Computed values

[r2SCAN+rVV10] free-standing (101) slab of tetragonal (P42/nmc) HfO₂ with 5 cation layers, indexed on a 3.6 × 3.6 × 5.2 Å cell, 1×2 cell, bare (remark: the same calculation in HSE06 missed its lab check; it may have no barrier to the lower form; only metastable; the k-mesh can miss a band edge): IP (bulk VBM, average of both sides) = 7.61 eV
[one-shot HSE06 on r2SCAN+rVV10 orbitals and geometries] polar o-phase (Pca21) Hf₀.₅Zr₀.₅O₂ (111) film with 5 layers of metal ions and vacuum on both sides, polar axis c, Hf and Zr in alternate planes, with 3 H2O taken up on each face per 45 Å² cell (remark: this method missed its lab check; sensitive to the arrangement of H; the k-mesh can miss a band edge): bulk-based ionization potential (IP) of the positive polar face = 6.42 eV, bulk-based ionization potential (IP) of the negative polar face = 8.21 eV
[HSE06 on r2SCAN+rVV10 geometries] free-standing (110) slab of tetragonal (P42/nmc) ZrO₂ with 6 cation layers, indexed on a 3.6 × 3.6 × 5.2 Å cell, at -3% biaxial strain, bare (remark: not checked against measurements; it may have no barrier to the lower form; only metastable; the k-mesh can miss a band edge): IP (average of both sides) = 8.59 eV, mean electron affinity of the two faces = 3.50 eV, calculated bandgap energy (counting any surface states) = 5.09 eV